Calculated properties

1. BaGe$_{3}$Pt (I4mm), substitutional Pd impurity at the Pt site (PdPt), sublattice concentration 1/5: PET-OMat-S (machine-learned potential) substitution energy 0.36 eV
2. L12-ordered Au$_{3}$Cu, substitutional Ag impurity at the Au site (AgAu), sublattice concentration 1/24: AM05 (remark: doubtful: it includes the strain energy of another functional's geometry) substitution energy 0.01 eV